Calculated properties

| compound | case | theory | effective coordination number of Sc | mean bond distance of Sc to its bonded neighbours [Å] | effective coordination number of Zr | mean bond distance of Zr to its bonded neighbours [Å] | effective coordination number of O | mean bond distance of O to its bonded neighbours [Å] |
|---|---|---|---|---|---|---|---|---|
| polar orthorhombic (Pca21) ZrO2 with Sc on 6.25% of the cation sites and Cl on 3.12% of the anion sites | stress-free, one quasi-random Zr30Sc2O62Cl2 cell | r²SCAN+rVV10 | 5.9 | 2.140 | 6.6 | 2.151 | 3.4 | 2.147 |